First-principles data

hexagonal close-packed Ni(10-11) slab, 3.7 Å slab | PBEsol+DMFT | largest persistent d-electron local moment in the paramagnet: 0.539 Bohr magnetons | maximum short-time (τ = 0) d-shell moment: 1.037 Bohr magnetons | quasiparticle mass renormalisation: 3.600
As6 B4 Ga1 In1 (Cm) | SCAN+rVV10 | hole eff. mass (directional harmonic avg.): 0.211 mₑ